DFT results

La$_2$Rh$_2$Li (P4/mbm); PBEsol; density of electronic states g(E) within roughly 0.2 eV on either side of the Fermi level: 0.762 states/eV per atom; shear modulus (VRH average): 15.38 GPa; polycrystalline Young's modulus (Hill): 42.90 GPa; c$_{11}$: 74.87 GPa; c$_{12}$: 57.44 GPa; c$_{13}$: 63.51 GPa